Pd₂ZnIn (space group Fm3̄m) / GGA-PBEsol / density of states within about 0.4 eV of the Fermi level 0.349 states/eV per atom
B2 rhodium aluminide (space group Pm3̄m), Ru_Al, 12.5% Ru-doped / r²SCAN / density of states within about 0.4 eV of the Fermi level 0.470 states/eV per atom / spin polarisation near the Fermi level -24.52 % / largest spin moment on one atom 2.280 μB
Y₂Hf₃Zn₂ (space group R3m) / HSE06 / density of states within about 0.4 eV of the Fermi level 0.532 states/eV per atom
PtF₃ (platinum trifluoride) (space group P321) / r2SCAN-L / density of states within about 0.4 eV of the Fermi level 0.393 states/eV per atom
AgCu8Se6 (space group R-3), neutral Cu vacancy (7-fold site), 30-atom cell / GGA-PBEsol / density of states within about 0.4 eV of the Fermi level 0.537 states/eV per atom
Sc₆AsP₂Sb₃ (space group C2/m) / HSE03 / density of states within about 0.4 eV of the Fermi level 0.161 states/eV per atom
FeIr₄Co₃ (space group I4/mmm), neutral Fe_Ir, calculated in a cell of 32 atoms / SOGGA / density of states within about 0.4 eV of the Fermi level 1.395 states/eV per atom / spin polarisation near the Fermi level -5.00 % / largest spin moment on one atom 2.636 μB
Y6Bi2Sb3Te (space group C2/m), neutral Y interstitial, 36-atom cell / r²SCAN / density of states within about 0.4 eV of the Fermi level 0.375 states/eV per atom
ZrNi5As (space group P4/mmm), neutral Ni-on-Zr antisite, 28-atom cell / HSE06 / density of states within about 0.4 eV of the Fermi level 0.292 states/eV per atom / spin polarisation near the Fermi level -7.83 % / net spin moment of the cell 1.586 μB / largest spin moment on one atom 1.375 μB
PdZrMoSe₆ (space group Cm) / r²SCAN / density of states within about 0.4 eV of the Fermi level 0.258 states/eV per atom
FeCo2Ga (space group Fm-3m), Sb substituting for Fe, 1 in 8 / GGA-PBEsol / density of states within about 0.4 eV of the Fermi level 0.508 states/eV per atom / spin polarisation near the Fermi level -11.70 % / net spin moment of the cell 36.98 μB / largest spin moment on one atom 2.813 μB
Nb5Mo4Al (space group P4/mmm) / r2SCAN+SOC / density of states within about 0.4 eV of the Fermi level 0.626 states/eV per atom
SrCoNiP₂ (space group I4̄m2) / HSE06 / density of states within about 0.4 eV of the Fermi level 0.342 states/eV per atom / spin polarisation near the Fermi level 14.78 % / largest spin moment on one atom 1.448 μB
Hf₃Co₃Ga (space group Cmcm) / HISS / density of states within about 0.4 eV of the Fermi level 0.456 states/eV per atom
TaWCr₂ (space group P4/mmm), neutral V_Cr, calculated in a cell of 32 atoms / HSE06 / density of states within about 0.4 eV of the Fermi level 0.595 states/eV per atom
MoMnCo₂ (space group P4/mmm), Zn_Mn, 1/8 substitution / r²SCAN (remark: doubtful) / density of states within about 0.4 eV of the Fermi level 0.703 states/eV per atom / spin polarisation near the Fermi level 1.83 % / net spin moment of the cell 6.108 μB / largest spin moment on one atom 3.323 μB